Formula; Case; Theory; Remark; Result
bare Cu(111); ordered monolayer of the alcohol C18H38O (R-OH → RO* + ½ H2, R = octadecyl), 4.55 molecules per nm², 1 per cell; r2SCAN+rVV10 on rev-vdW-DF2 geometries; not checked against measurements; "energy change per molecule on reaction of the gas with the uncoated surface (negative if energy is released) -1.89 eV; WF of the uncoated surface 4.94 eV"
pristine (111) face of Cu2O; ordered monolayer of the thiol C11H24OS (R-SH → RS* + H*, R = 11-hydroxyundecyl, H* on a surface anion), coverage 4.84 molecules nm⁻², 3 per surface cell; rev-vdW-DF2; "not checked against measurements; a non-stoichiometric surface may be more stable; the molecules pull a cation off the surface, and may etch it"; "energy change per molecule on reaction of the gas with the uncoated surface (negative if energy is released) -2.65 eV; reaction energy per unit area relative to the uncoated surface and gas-phase molecules (negative = favorable) -12.8 eV/nm²"
clean W(110); ordered monolayer of the thiol C4H10S (R-SH → RS* + ½ H2, R = butyl), coverage 4.72 molecules nm⁻², 1 per surface cell; optB88-vdW on rev-vdW-DF2 geometries; not checked against measurements; energy change per molecule on reaction of the gas with the uncoated surface (negative if energy is released) -2.68 eV
pristine (101) face of TiO2 in the anatase structure; ordered monolayer of the sulfonic acid C8H18O3S (R-SO3H → RSO3* + H*, R = octyl, H* on a surface anion), coverage 5.17 molecules nm⁻², 2 per surface cell; BEEF-vdW on rev-vdW-DF2 geometries; not checked against measurements; energy change per molecule on reaction of the gas with the uncoated surface (negative if energy is released) -1.43 eV
pristine (100) face of TiN; ordered monolayer of the amine C12H27N (R-NH2 → RNH2*, R = dodecyl), coverage 4.48 molecules nm⁻², 2 per surface cell; BEEF-vdW on rev-vdW-DF2 geometries; not checked against measurements; "energy change per molecule on reaction of the gas with the uncoated surface (negative if energy is released) -1.32 eV; WF of the uncoated surface 3.14 eV"
clean Co(0001); ordered monolayer of the phosphonic acid C6H7O3P (R-PO(OH)2 → RPO3* + H2, R = phenyl), coverage 4.76 molecules nm⁻², 2 per surface cell; rev-vdW-DF2; not checked against measurements; "energy change per molecule on reaction of the gas with the uncoated surface (negative if energy is released) -1.85 eV; reaction energy per unit area relative to the uncoated surface and gas-phase molecules (negative = favorable) -8.8 eV/nm²; WF of the uncoated surface 5.23 eV"
clean (0001) facet of α-phase Al2O3; ordered monolayer of the phosphonic acid C11H25O3P (R-PO(OH)2 → RPO3H* + H*, R = undecyl, H* on a surface anion), coverage 2.56 molecules nm⁻², 1 per surface cell; BEEF-vdW on rev-vdW-DF2 geometries; "not checked against measurements; protons moved, so the layer isn't quite the equation's product; includes a rearrangement of the surface"; energy change per molecule on reaction of the gas with the uncoated surface (negative if energy is released) -4.59 eV
clean monoclinic HfO2(001); ordered monolayer of the thiol C2H6S (R-SH → RS* + H*, R = ethyl, H* on a surface anion), coverage 2.53 molecules nm⁻², 2 per surface cell; r2SCAN+rVV10 on rev-vdW-DF2 geometries; not checked against measurements; energy change per molecule on reaction of the gas with the uncoated surface (negative if energy is released) -2.06 eV